| compound | space group | system | functional | result | observed |
|---|---|---|---|---|---|
| spinel Na₂WO₄ | - | temperature: 300 | Boltzmann equation in PET-MAD, on a structure that the potential relaxed and DFT didn't | fractional contribution of the wave-like channel to κ_ph at T = 300 K from the BTE using a machine-learning potential (MLP) 11.86 %; four-phonon scattering rate normalized to the total rate for heat-carrying phonons at 300 K (BTE with MLP force constants) 11.7 %; phonon mean free path at 50% cumulative lattice thermal conductivity at 300 K (BTE, machine-learning potential) 14.8 nm; κ_lat (a axis, 300 K, MLIP-BTE) 2.59 W/mK; BTE-calculated LTC along the b axis at 300 K using a machine-learning force field (MLFF) 2.59 W/mK; lattice contribution to the c-axis thermal conductivity at 300 K from Boltzmann transport theory with a machine learning potential (MLP) 2.59 W/mK | - |
| SrBiMn₂O₆ | I4mm | - | r²SCAN | highest magnetic moment on any atom 2.95 Bohr magnetons; μ_0M_s 0.70 T; magnitude of the spin polarisation P at the Fermi energy 100 %; energy change from FM to the most stable non-FM ordering 38 meV per magnetic atom | - |
| Sn4P3 | R-3m | - | rev-vdW-DF2 | D_calc 5.72 g/cc; E_compound − E_competing phases -10 meV atom⁻¹; DOS at the Fermi level 0.27 per eV per atom | density = 5.87 g/cm³ (As3Sn4 type, X-ray diffraction) |
| ZrRhCu | Cmcm | wavelength: 633, thickness: 10 | GGA-PBEsol | CIELAB yellow-blue coordinate b* 0.0; C* 1; solar absorptance of a flat surface 41 %; daylight transmittance at a film thickness of 10 nm 21 %; bandwidth of hyperbolic dispersion 0.00 eV; reflectance difference between polarizations at 633 nm 11 points | - |
| ScCuGe | P-62m | - | r²SCAN | formation energy -0.71 eV/atom | - |
| Li₂ZnSnS₄ | Pmn2₁ | - | r²SCAN | net magnetization 0.00 Bohr magnetons per atom | - |
| FeSiB | Cmcm | - | r²SCAN | highest magnetic moment on any atom 2.49 Bohr magnetons; μ_0M_s 0.96 T; magnitude of the spin polarisation P at the Fermi energy 28 %; energy change from FM to the most stable non-FM ordering 86 meV per magnetic atom | - |
| MnPd₁₂Bi₃ | Im-3m | (321) face | r²SCAN | surface energy σ 1.29 J m⁻² | - |
| Ta₂Pd₃Se₈ | Pbam | temperature: 300, carriers: holes, doping: 19 | r2SCAN's bands with HSE06's correction to the gap (with spin-orbit coupling) | calculated E_g (with SOC) 1.23 eV | - |
| CaMo₅O₈ | P2₁/c | (011) face | r²SCAN | ionisation energy 3.75 eV | - |
| Ca₃SbBO₃ | P6₃/mmc | wavelength: 589 | HSE06 | n(589 nm, HSE06) 2.40; Δn at 589 nm (HSE06 bands) 0.094 | - |
| NaZn₂InTe₄ | I-4 | - | HSE06 | formation energy -0.63 eV/atom | - |